aqueous [Ti(C4H3O6)(OH)3(H2O)]²⁻, octahedral, singlet, ligand bound by 1 alcohol O and 1 carboxyl O, protonated at alcohol O; ligand, in any protonation state: L-tartrate by B3LYP-D4/C-PCM with 12 explicit outer waters → mean bond length from Ti to the ligand's alcohol O 1.926 Å, mean coordination bond length ⟨Ti–O(carboxyl)⟩ 2.105 Å, average Ti–O(hydroxide) bond length 1.876 Å, mean Ti–O(water) bond distance 2.325 Å, nHB donated to outer-shell waters 4, number of hydrogen bonds accepted from outer-sphere water molecules 10
[TiO(C2H2O3)(OH)2]²⁻ dianion in the aqueous phase, trigonal bipyramidal, singlet, ligand bound by 1 alcohol O and 1 carboxyl O; ligand, in any protonation state: glycolate by B3LYP-D4/C-PCM with 12 explicit outer waters → mean bond length from Ti to the ligand's alcohol O 1.978 Å, mean coordination bond length ⟨Ti–O(carboxyl)⟩ 2.161 Å, mean Ti–oxo bond distance 1.694 Å, average Ti–O(hydroxide) bond length 1.920 Å, nHB donated to outer-shell waters 1, number of hydrogen bonds accepted from outer-sphere water molecules 10